First-principles data

SnMgGe2N4 (space group No. 8) was studied in r²SCAN+rVV10, where its theoretical E_g (direct) equals 1.718 eV.

Within PET-MAD-S 1.6 (machine-learned potential), WC-type molybdenum mononitride (space group No. 187) is found to have an elastic stiffness constant C44 of 90.00 GPa.

WMoO6 (space group Amm2) (+1.5% biaxial strain in the (001) plane) was studied in rev-vdW-DF2, where its longest W bond length in the first coordination shell equals 1.966 Å and its strain perpendicular to the (001) plane equals -1.809 %.

Within RPBE, Pb3SnTi2O9 (space group Pmm2) (remark: doubtful: it includes the strain energy of another functional's geometry) is found to have an E_form of -1.83 eV per atom.